Computed values

Al4(P2S6)3 (C2) by r2SCAN+rVV10 → heat of formation -0.63 eV/atom
3R-WSe2 (R3m) by r2SCAN+rVV10 and r2SCAN (remark: signs depend on the cell's orientation) → piezoelectric strain tensor component d15 1.0 pC/N, piezoelectric strain tensor component d22 -2.2 pC/N, piezoelectric strain tensor component d31 -0.1 pC/N, piezoelectric strain tensor component d33 1.9 pC/N
Sr4TeSe3 (P2/c), at 300 K by r2SCAN+rVV10 → 100 × F_cubic/F_harmonic at classical thermal displacements 18, 4ph percentage of the scattering rate of heat-carrying modes 11
MnSiON (Pca21) by r2SCAN+U and HSE06 → elastic modulus c11 99.4 GPa, elastic modulus c12 60.7 GPa, elastic modulus c13 48.4 GPa, elastic modulus c22 127 GPa, elastic modulus c23 60.4 GPa, elastic modulus c33 134 GPa
BaCoP2O7 (P-1), at 600 kelvin by r2SCAN+U → 100 × F_cubic/F_harmonic at classical thermal displacements 19, 4ph percentage of the scattering rate of heat-carrying modes 24, percentage of lattice thermal conductivity from wave-like tunnelling 34
Nd3CuSiS7 (P63), at 300 kelvin by r²SCAN → frequency at 50% cumulative lattice thermal conductivity 42 cm^-1, frequency at 90% cumulative lattice thermal conductivity 98 cm^-1
Gd6IrO12 (R-3), at 600 kelvin by r²SCAN → wavenumber below which modes carry 50% of the heat in a polycrystal with 100 nm grains 56 cm^-1, wavenumber below which modes carry 90% of the heat in a polycrystal with 100 nm grains 207 cm^-1
Mn4P6N12S (I-43m) by r²SCAN → Mn-projected mean phonon frequency 189 cm^-1, P-projected mean phonon frequency 583 cm^-1, N-projected mean phonon frequency 660 cm^-1, S-projected mean phonon frequency 250 cm^-1
BaAs2F8 (C2/m), CB electrons by r2SCAN + spin-orbit coupling → peak thermoelectric power factor per relaxation time at 300 K 12 ×10¹⁰ W/(m K² s), peak thermoelectric power factor per relaxation time at 600 K 23 ×10¹⁰ W/(m K² s), peak thermoelectric power factor per relaxation time at 900 K 30 ×10¹⁰ W/(m K² s)
tribarium silicate (Ba3SiO5) (I4/mcm) by r²SCAN → conduction band edge slope dE_c/dT at 300 K with fixed lattice parameters -0.36 meV/K, ZPR_c at fixed lattice constants -234 meV, CBM renormalization at 300 K without thermal expansion -296 meV
BaGa4O7 (P63/m), mobile holes (h⁺) by HSE06 + spin-orbit coupling → 300 K Seebeck coefficient when doped to 1e+18 carriers per cubic centimeter 739 μV K⁻¹, 300 K Seebeck coefficient when doped to 1e+19 carriers per cubic centimeter 540 μV K⁻¹, 300 K Seebeck coefficient when doped to 1e+20 carriers per cubic centimeter 344 μV K⁻¹, 300 K Seebeck coefficient when doped to 1e+21 carriers per cubic centimeter 157 μV K⁻¹
La2WN4 (Fddd) by r²SCAN → highest LO frequency of the IR-active modes 813 cm^-1
Ti4WIr3 (I4/mmm) by r²SCAN → Tc assuming an effective Coulomb repulsion μ* of 0.10 1.2 K, Tc assuming an effective Coulomb repulsion μ* of 0.16 0.27 K
BiGa2S4 (P4/nnc) by r²SCAN → rms atomic displacement of bismuth per Cartesian direction at 0 K 0.037 Å, rms atomic displacement of gallium per Cartesian direction at 0 K 0.046 Å, rms atomic displacement of sulfur per Cartesian direction at 0 K 0.054 Å
RbTmS2 (R-3m) by r2SCAN+rVV10 and r2SCAN → frequency of the strongest IR mode 182 cm^-1, infrared intensity IIR of the strongest IR-active phonon 1046 km/mol, summed IR intensity ΣI_IR 1318 km/mol, highest LO frequency of the IR-active modes 301 cm^-1
magnesium metasilicate post-perovskite (Cmcm) by r²SCAN → vibrational Helmholtz free energy at 50 K 91 meV atom⁻¹, vibrational Helmholtz free energy at 100 K 91 meV atom⁻¹, vibrational Helmholtz free energy at 200 K 87 meV atom⁻¹, vibrational Helmholtz free energy at 298 K 78 meV atom⁻¹, vibrational Helmholtz free energy at 600 K 20 meV atom⁻¹, vibrational Helmholtz free energy at 1000 K -109 meV atom⁻¹
HgZnS2 (Pna21), at 300 kelvin by r²SCAN → wavenumber below which modes carry 50% of the heat in a polycrystal with 100 nm grains 44 cm^-1, wavenumber below which modes carry 90% of the heat in a polycrystal with 100 nm grains 121 cm^-1
K2Ca(CO3)2 (R-3m), electrons by HSE06 + spin-orbit coupling → (PF/τ)_max (300 K, abs(S) ≥ 100 μV/K) 3.5 ×10¹⁰ W/(m K² s), (PF/τ)_max (600 K, abs(S) ≥ 100 μV/K) 12 ×10¹⁰ W/(m K² s)
MnPt3Se8 (R-3m), at 300 kelvin by r2SCAN+rVV10 → wavenumber below which modes carry 50% of the heat in a polycrystal with 100 nm grains 60 cm^-1, wavenumber below which modes carry 90% of the heat in a polycrystal with 100 nm grains 105 cm^-1
BaP4Te2 (Pnma) by r2SCAN and r2SCAN+rVV10 → static dielectric constant 14.7
Sc4InS2 (Cmcm) by r²SCAN → volume per atom 20.6 Å3/atom
YAlIrO6 (P-31c), at 300 K by r²SCAN → phonon thermal conductivity (κph) 8.8 W/(m·K), kL (no isotope scattering) 8.8 W/(m·K), lattice thermal conductivity at a crystallite size of 100 nm 5.6 W/(m·K), lattice thermal diffusivity (D_lat) 3.4 mm²/s, volumetric heat capacity at constant volume 2.56 MJ/(m³ K), heat-capacity-weighted mean anharmonic linewidth relative to frequency (%) 1.2
InAlSeS2 (Cmc21), at 300 K by r2SCAN+rVV10 → 100 × F_cubic/F_harmonic at classical thermal displacements 18, 4ph percentage of the scattering rate of heat-carrying modes 6, percentage of lattice thermal conductivity from wave-like tunnelling 2
Ag2SiS3 (Cmc21) by r²SCAN → average on-site force constant of Ag 43 N/m, average on-site force constant of Si 275 N/m, average on-site force constant of S 155 N/m